We ran HSE06 ΔSCF on r²SCAN+rVV10 geometries on a Cl atom (in Cl3Sn; bonded to Sn; accepting an H bond from O; one of 3 alike) of reacted SnCl4 (split into Cl3Sn (on Si) and Cl (on Si)) on OH/H-terminated Si(100)-(2×1) (one of each per dimer, all OH on the same side of the dimer row) (surface coverage 0.85 nm⁻²) (remark: its lab check passed, but had no case like this; the surface is metastable, as it has a lower form; other products may be lower) and found that its Cl 2p3/2 core-level binding energy (CLBE, from the surface's pre-adsorption vacuum level, aligned to one measured peak) is 203.40 eV. We ran PBEsol ΔSCF on r²SCAN+rVV10 geometries on a Cl atom (in BCl2; bonded to B; one of 2 alike) of reacted BCl3 (split into BCl2 (on O) and Cl (on Al)) on hydroxyl-covered α-Al₂O₃(0001) bearing 5.1 bridging and 5.1 terminal OH per nm² (surface coverage 0.73 nm⁻²) (remark: its lab check passed, but had no case like this; other products may be lower) and found that its Cl 2p3/2 core-level binding energy (CLBE, from the surface's pre-adsorption vacuum level, aligned to one measured peak) is 204.83 eV. We ran PBEsol ΔSCF on r²SCAN+rVV10 geometries on a Cl atom (in Cl3W; bonded to W, and to 3 Ta of the surface; one of 3 alike) of the adsorbed product of the step WCl4* → WCl3* + Cl* (earlier: WCl5 dissociates at its bond to Cl) on adsorbate-free Ta (110) facet (surface coverage 0.81 nm⁻²) (remark: its lab check passed, but had no case like this; the product may have lower forms) and found that its Cl 2p3/2 binding energy (referenced to the Fermi level, calibrated to one measured line) is 200.14 eV. When a Cl atom (bonded to W; Cl-W 2.30 Å) of intact adsorbed WOCl4 on Ir(111), with a quarter layer of O in fcc hollows (2×2) (coverage 0.98 per nm²) is calculated with RPBE ΔSCF on r²SCAN+rVV10 geometries (remark: its lab check passed, but had no case like this; partly dissociated, with a bond stretched by over 18%; at best metastable, as a reacted form is lower; a bond of the surface opens), the Cl 2p3/2 binding energy (referenced to the Fermi level, calibrated to one measured line) is 197.74 eV. We ran PBEsol ΔSCF on r²SCAN+rVV10 geometries on a Cl atom (in Cl2MoO; bonded to Mo) of reacted MoOCl4 (split into Cl2MoO (on Co and Si), Cl (on Si) and Cl (on Co and Si)) on (111)-oriented CoSi₂ with a bare surface ending in the atomic planes Si, Co, Si (surface coverage 0.91 nm⁻²) (remark: its lab check passed, but had no case like this; other products may be lower) and found that its Cl 2p3/2 binding energy (referenced to the Fermi level, calibrated to one measured line) is 197.89 eV. We ran PBEsol ΔSCF on r²SCAN+rVV10 geometries on a Cl atom (bonded to Si, and to Hf of the surface) of intact adsorbed SiMe3Cl on pristine monoclinic HfO₂(001) (surface coverage 0.95 nm⁻²) (remark: its lab check passed, but had no case like this; the surface is metastable, as it has a lower form; at best metastable, as a reacted form is lower; a bond of the surface opens) and found that its Cl 2p3/2 core-level binding energy (CLBE, from the surface's pre-adsorption vacuum level, aligned to one measured peak) is 206.24 eV. We ran r²SCAN ΔSCF on r²SCAN+rVV10 geometries on a Cl atom (bonded to Al, and to Co of the surface; one of 3 alike) of intact adsorbed AlCl3 on adsorbate-free Co (0001) facet (surface coverage 1.19 nm⁻²) (remark: its lab check passed, but had no case like this; at best metastable, as a reacted form is lower) and found that its Cl 2p3/2 binding energy (referenced to the Fermi level, calibrated to one measured line) is 198.60 eV. We ran HSE06 ΔSCF on r²SCAN+rVV10 geometries on a Cl atom (bonded to Ta; one of 5 alike) of intact adsorbed TaCl5 on bare (110) face of GaAs (surface coverage 0.74 nm⁻²) (remark: its lab check passed, but had no case like this; less sure, as electrons probably drifted into a level that the hole pulls down) and found that its Cl 2p3/2 core-level binding energy (CLBE, from the surface's pre-adsorption vacuum level, aligned to one measured peak) is 204.07 eV. When a Cl atom (bonded to Al) of intact adsorbed AlMe2Cl on SiO₂ (amorphous, 4.1 surface F per nm²) (surface coverage 0.69 nm⁻²) is calculated with PBEsol ΔSCF on r²SCAN+rVV10 geometries (remark: its lab check passed, but had no case like this; one small patch, and a learned potential made the glass; the surface is metastable, as it has a lower form; at best metastable, as a reacted form is lower), the Cl 2p3/2 core-level binding energy (CLBE, from the surface's pre-adsorption vacuum level, aligned to one measured peak) is 204.41 eV. We ran PBEsol ΔSCF on r²SCAN+rVV10 geometries on a Cl atom (bonded to 3 Pt of the surface) of the adsorbed product of the step BCl3 → BCl2* + Cl* on bare Pt(111) (coverage 0.94 per nm²) (remark: its lab check passed, but had no case like this; the program warned about the relaxation's electronic state; the product may have lower forms) and found that its Cl 2p3/2 binding energy (referenced to the Fermi level, calibrated to one measured line) is 198.60 eV. When a Cl atom (bonded to Mo; accepting 2 H bonds from N; one of 2 alike) of intact adsorbed MoO2Cl2 on AlN(10-10), with one F on each top Al and one H on each top N (surface coverage 1.08 nm⁻²) is calculated with r²SCAN ΔSCF on r²SCAN+rVV10 geometries (remark: its lab check passed, but had no case like this), the Cl 2p3/2 core-level binding energy (CLBE, from the surface's pre-adsorption vacuum level, aligned to one measured peak) is 204.77 eV. We ran PBEsol ΔSCF on r²SCAN+rVV10 geometries on a Cl atom (bonded to 2 Al of the surface) of reacted ClF3 (split into Cl (on Al) and 3 × F (on Al)) on adsorbate-free Al (111) facet (surface coverage 0.91 nm⁻²) (remark: its lab check passed, but had no case like this; other products may be lower) and found that its Cl 2p3/2 binding energy (referenced to the Fermi level, calibrated to one measured line) is 199.31 eV. When a Cl atom (bonded to Al, and to W of the surface; one of 2 alike) of intact adsorbed AlCl3 on adsorbate-free W (110) facet (surface coverage 0.88 nm⁻²) is calculated with PBEsol ΔSCF on r²SCAN+rVV10 geometries (remark: its lab check passed, but had no case like this; at best metastable, as a reacted form is lower), the Cl 2p3/2 binding energy (referenced to the Fermi level, calibrated to one measured line) is 199.03 eV. When a Cl atom (bonded to W, and to 2 Ru of the surface) of intact adsorbed WCl5 on Ru(0001), with a quarter layer of O in hcp hollows (2×2) (coverage 0.99 per nm²) is calculated with r²SCAN ΔSCF on r²SCAN+rVV10 geometries (remark: its lab check passed, but had no case like this), the Cl 2p3/2 binding energy (referenced to the Fermi level, calibrated to one measured line) is 198.88 eV. When a Cl atom (bonded to Ta; Cl-Ta 2.22 Å) of intact adsorbed TaCl5 on bare β-Si3N4(0001) (coverage 0.67 per nm²) is calculated with PBEsol ΔSCF on r²SCAN+rVV10 geometries (remark: its lab check passed, but had no case like this; the surface is metastable, as it has a lower form; partly dissociated, with a bond stretched by over 18%; less sure, as electrons probably drifted into a level that the hole pulls down), the Cl 2p3/2 core-level binding energy (CLBE, from the surface's pre-adsorption vacuum level, aligned to one measured peak) is 205.41 eV. When a Cl atom (bonded to Hf; Cl-Hf 2.31 Å; one of 2 alike) of intact adsorbed HfCl4 on bare diamond(100), with symmetric dimers (2×1) (surface coverage 0.99 nm⁻²) is calculated with r²SCAN ΔSCF on r²SCAN+rVV10 geometries (remark: its lab check passed, but had no case like this; a lower magnetic state wasn't used), the Cl 2p3/2 core-level binding energy (CLBE, from the surface's pre-adsorption vacuum level, aligned to one measured peak) is 204.69 eV. We ran HSE06 ΔSCF on r²SCAN+rVV10 geometries on a Cl atom (bonded to Al, and to Zr of the surface; accepting an H bond from O) of intact adsorbed AlCl3 on hydroxylated m-ZrO₂(1̄11) at a bridging OH coverage of 4.5 nm⁻² (surface coverage 0.75 nm⁻²) (remark: its lab check passed, but had no case like this; a bond of the surface opens) and found that its Cl 2p3/2 core-level binding energy (CLBE, from the surface's pre-adsorption vacuum level, aligned to one measured peak) is 203.87 eV. We ran r²SCAN ΔSCF on r²SCAN+rVV10 geometries on a Cl atom (bonded to 2 Cu of the surface; one of 2 alike) of reacted Si2Cl6 (split into Cl4Si2 (on Cu and O) and 2 × Cl (on Cu)) on bare (111) face of Cu₂O (surface coverage 0.81 nm⁻²) (remark: its lab check passed, but had no case like this; another termination may be more stable; the surface is metastable, as it has a lower form; other products may be lower) and found that its Cl 2p3/2 core-level binding energy (CLBE, from the surface's pre-adsorption vacuum level, aligned to one measured peak) is 203.04 eV. When a Cl atom (in Cl5Si2; bonded to Si; one of 5 alike) of the adsorbed product of the step O-H* + Si2Cl6 → O-Si(SiCl3)Cl2* + HCl (SiCl3 = trichlorosilyl) on GaN(0001) surface with 3/4 of the topmost Ga atoms terminated by OH and the remaining 1/4 by H₂O (surface coverage 0.95 nm⁻²) is calculated with r²SCAN ΔSCF on r²SCAN+rVV10 geometries (remark: its lab check passed, but had no case like this; the slab has an unscreened polarization field; the surface is metastable, as it has a lower form; the slab's own field lowers the top's lines by roughly 0.2 eV against the substrate's; the product may have lower forms), the Cl 2p3/2 core-level binding energy (CLBE, from the surface's pre-adsorption vacuum level, aligned to one measured peak) is 204.71 eV. We ran PBEsol ΔSCF on r²SCAN+rVV10 geometries on a Cl atom (in Cl2HOSi; bonded to Si; one of 2 alike) of the adsorbed product of the step O-SiCl3* + H2O → O-SiCl2(OH)* + HCl (earlier: SiCl4 binds at O-H and loses Cl as HCl) on amorphous InGaZnO₄ bearing 6.9 OH groups per square nanometer (surface coverage 0.86 nm⁻²) (remark: its lab check passed, but had no case like this; one small patch, and a learned potential made the glass; the surface is metastable, as it has a lower form; the product may have lower forms) and found that its Cl 2p3/2 core-level binding energy (CLBE, from the surface's pre-adsorption vacuum level, aligned to one measured peak) is 204.94 eV. We ran r²SCAN ΔSCF on r²SCAN+rVV10 geometries on a surface Cl atom (bonded to Al of the adsorbate; 2.2 Å above the adsorbate-free surface's top heavy atom) beside reacted AlEt3 (split into C4H10AlCl (with Cl from the slab, with no bond to the surface) and C2H5 (on Si)) on Si0.5Ge0.5(100)-(2×1), with one Cl on each dimer atom (coverage 0.82 per nm²) (remark: its lab check passed, but had no case like this; one random arrangement of the alloy; other products may be lower) and found that its Cl 2p3/2 core-level binding energy (CLBE, from the surface's pre-adsorption vacuum level, aligned to one measured peak) is 203.63 eV. When a Cl atom (in Cl4Mo; bonded to Mo, and to 2 Ni of the surface; one of 2 alike) of the adsorbed product of the step MoCl5 → MoCl4* + Cl* on adsorbate-free Ni (111) facet (surface coverage 1.20 nm⁻²) is calculated with r²SCAN ΔSCF on r²SCAN+rVV10 geometries (remark: its lab check passed, but had no case like this; the product may have lower forms), the Cl 2p3/2 binding energy (referenced to the Fermi level, calibrated to one measured line) is 198.57 eV. We ran HSE06 ΔSCF on r²SCAN+rVV10 geometries on a Cl atom (bonded to Cl, and to Ti of the surface) of intact adsorbed Cl2 on bare anatase-phase TiO₂ (101) substrate (surface coverage 0.86 nm⁻²) (remark: its lab check passed, but had no case like this; less sure, as electrons probably drifted into a level that the hole pulls down) and found that its Cl 2p3/2 core-level binding energy (CLBE, from the surface's pre-adsorption vacuum level, aligned to one measured peak) is 206.96 eV. When a Cl atom (bonded to Ga of the surface; accepting 3 H bonds from O) of reacted HCl (split into Cl (on Ga) and H (on O)) on hydroxylated β-Ga₂O₃(010) surface with 5.8 terminal and 5.8 bridging OH groups per nm² (surface coverage 0.73 nm⁻²) is calculated with r²SCAN ΔSCF on r²SCAN+rVV10 geometries (remark: its lab check passed, but had no case like this; other products may be lower), the Cl 2p3/2 core-level binding energy (CLBE, from the surface's pre-adsorption vacuum level, aligned to one measured peak) is 203.36 eV. We ran r²SCAN ΔSCF on r²SCAN+rVV10 geometries on a Cl atom (in Cl3W; bonded to W) of reacted WCl6 (split into Cl3W (on Si and Ti) and 3 × Cl (on Ti)) on bare C54-phase TiSi₂(001) (surface coverage 0.64 nm⁻²) (remark: its lab check passed, but had no case like this; the thin slab distorts; the surface is metastable, as it has a lower form; other products may be lower; a charge-transfer final state, so the main line may lie higher) and found that its Cl 2p3/2 binding energy (referenced to the Fermi level, calibrated to one measured line) is 197.75 eV. We ran RPBE ΔSCF on r²SCAN+rVV10 geometries on a Cl atom (bonded to Ta) of intact adsorbed TaCl5 on bare cubic TaN(100), distorted (coverage 0.65 per nm²) (remark: its lab check passed, but had no case like this; the thin slab distorts; the surface is metastable, as it has a lower form; the slab is probably too thin, so it may be 0.4 eV off; a charge-transfer final state, so the main line may lie higher) and found that its Cl 2p3/2 binding energy (referenced to the Fermi level, calibrated to one measured line) is 197.82 eV.